First-principles data

Task: estimate the Stillinger-Weber (force field) result for ordered ZnS0.2Te0.8 (space group I-4m2, no. 119).
Answer: bulk modulus 65 GPa

Q: What does GGA-PBEsol give for K2Tl2Se3S (space group Fmm2, no. 42)?
A: The bulk modulus is 22 GPa.

Task: estimate the HSE06+D3(BJ) result for Al4Se4BrClI2 (space group P1, no. 1).
Answer: bulk modulus 17 GPa

Task: estimate the GGA-PBEsol result for Y4ZrCu (space group P4/mmm, no. 123).
Answer: bulk modulus 54 GPa